Simulation summary

An O atom (bonded to C, and to Ti of the surface) of intact adsorbed benzaldehyde on TiN(111), with a full layer of O in the places of the next N, and H on one O in three (coverage 1.08 per nm²) was studied in PBEsol ΔSCF on r2SCAN+rVV10 geometries (remark: not checked against measurements; an idealized termination; a bond of the surface opens), where its core-level O 1s binding-energy shift (relative to O bonded to C in gaseous benzaldehyde, after adding the adsorbate-free surface's work function) equals -2.75 eV.

The vacancy–Ge complex (V_Si–Ge_Si) in β-Si3N4 (ground-state configuration in each charge state) was studied in DD-r2SCAN (remark: the supercell may bias an open shell's anisotropy; not checked against measurements), where its linear strain dependence of the formation energy under in-plane biaxial tension on (001), defect charge -1, Fermi level pinned at the valence band edge equals -5 meV/%, its dE_f/dε for uniaxial stress ∥ [100] (ε > 0 in tension, q = -1, EF = E_VBM, min. over orientations) equals -57 meV/% and its formation energy change per unit tensile strain under [100] uniaxial stress, highest value over orientations, q = -1, EF at the valence band maximum equals 107 meV/%.

Within PBE0-D3(BJ), the gas-phase reaction Al(N(CH3)2)2(Me-amd) → Al(CH3NC(CH2)NCH3)(N(CH3)2) + HN(CH3)2 (Me-amd: N,N'-dimethylacetamidinate) (remark: the same calculation in ωB97M-V missed its lab check on main-group barriers; the saddle lies below the separated products) is found to have an activation enthalpy ΔH‡ at 298 K, one step of 160.3 kJ mol⁻¹ and an entropy of activation at 298 K and 1 bar for a single step of -48 J/(mol K).

Within r2SCAN + SOC + Boltzmann transport with a constant mean free path, InHg (R-3m) (at the r2SCAN equilibrium geometry) (remark: the same calculation in r2SCAN missed its lab check) is found to have an apparent carrier conc. n_Hall at 295 K (from magnitude of avg. RH) of 16.7 ×10²² cm⁻³ and a Hall mobility per nm of mean free path at 295 K of 0.438 cm²/Vs.

wurtzite GaN with Zn on 16.7% of the cation sites and Si on 16.7% of the cation sites ((0001) film at 0% biaxial strain, one quasi-random Ga32Zn8Si8N48 cell) was studied in DFT-PBEsol (remark: not checked against measurements), where its basal-plane static dielectric constant at fixed strain equals 10.56 and its static dielectric constant parallel to c at constant strain, ε∥^S equals 11.59.

Within rev-vdW-DF2//r2SCAN+rVV10, the etch step (*C)3SiH + CH3(g) → (*C)3Si• + CH4(g) (CH3• taking H) on (0001) face of 4H-SiC with one hydrogen atom bonded to every surface silicon atom (periodic slab with a lateral area of 0.98 nm²) (remark: not checked against measurements; on the hexagonally stacked one of this polytype's two terraces) is found to have an energy change on adsorption of the intact reactant (negative if bound) of -0.11 eV, an energy of reaction for infinitely separated reactants and products of -0.86 eV, a ΔE (separated reactants → adsorbed products) of -0.97 eV and a desorption energy E_des of the volatile product of 0.11 eV.

O at the coincidence interface of Rh(111) with Ta-terminated WC-type TaN(0001) (one solute atom per 1.00 nm², matched at 16:13 surface cells, rotated by 13.9°, TaN strained by 1.5% and 1.5%) was studied in DFT-r2SCAN (remark: this method missed its lab check; an idealized interface, with no sites tried inside the TaN; the host has moments that may be an artifact; the conductor would break within itself first), where its solute-induced change in the work of separation per solute atom in the Rice-Wang model, solute on the Rh side after fracture (negative = embrittling) equals 0.46 eV and its Δ(2γ_int), solute on the Rh fracture surface equals 0.07 J m-2.

Within B2GP-PLYP-D3(BJ)//ωB97X-D3(BJ), gaseous RuI2(CO) (name: carbonyldiiodoruthenium) (remark: not checked against measurements; probably a little low, as the bonds to iodine come out too short) is found to have a vertical EA of 3.25 eV and an E(neutral) − E(anion) at the anion's equilibrium geometry of 3.44 eV.